Compound, Symmetry, System, Functional, Average volume per atom [Å^3/atom]
ordered PtGeTe0.5Se0.5, "P21, no. 4", +1% uniaxial strain parallel to [010], DFT-PBEsol, 19.4
TaSSe, "R3m, no. 160", -, rev-vdW-DF2, 20.7
Zr5Si2C3, R-3m, -, DFT (r2SCAN), 15.6
LaCsS2, "R-3m, no. 166", -0.8% (11-20) biaxial strain, DFT-PBEsol, 31.2
ordered TiRu2Sn0.25Ge0.75, "Pm-3m, no. 221", -, PET-OMat-S (machine-learned potential), 14.4
lutetium sulfide, "R-3m, no. 166", -, vdW-DF2, 26.7
W5Te8, "C2/m, no. 12", -1.5% uniaxial strain parallel to [001], DFT (r2SCAN), 23.9
In2ZnSc, "P4/mmm, no. 123", -, MACE-MPA-0 (machine-learned potential), 20.9